Formula; Space group; System; Method; Calculated smallest direct gap [eV]; lab value
hawleyite (cadmium(II) sulfide); -; pressure: 3 GPa; PBE0; 2.699; CdS (sphalerite, F-43m) at ambient pressure: band gap 2.42 eV (298 K)
trigonal C2SiTi; P3m1; -; PW91; 0.985; -